Calculated properties

With PBEsol, we obtain for TaNbC2 [P-6m2] (remark: doubtful: it includes the strain energy of another functional's geometry) an enthalpy of formation of -0.48 eV/atom. With PBEsol+D3(BJ), we obtain for a sheet of InGaSe2 (two layers, turned 180°, Se over Ga) (remark: doubtful) an E_vac − E_VBM of 5.25 eV.